Calculated properties

monolayer NbOCl2 (NbOI2 type), biaxially strained by -1%, initialized in a polar state and then relaxed
functional: r2SCAN+rVV10
remark: not checked against measurements
d_min(Nb–O) for Nb with CN = 6: 1.84 Å
longest Nb–O bond length (6-fold coordinated Nb): 1.99 Å
d_min(Nb–Cl) for Nb with CN = 6: 2.44 Å
longest Nb–Cl bond length (6-fold coordinated Nb): 2.52 Å

NbOI2-type NbOFCl monolayer with Cl-bridged metal dimers (Cl and F alternating on the bridges), after relaxation of an initially polar structure
functional: r2SCAN+rVV10
remark: not checked against measurements; another form is lower than the polar one
d_min(Nb–O) for Nb with CN = 6: 1.82 Å
longest Nb–O bond length (6-fold coordinated Nb): 2.03 Å
Nb–F interatomic distance around Nb with 6 nearest neighbours: 2.10 Å
Nb–Cl interatomic distance around Nb with 6 nearest neighbours: 2.43 Å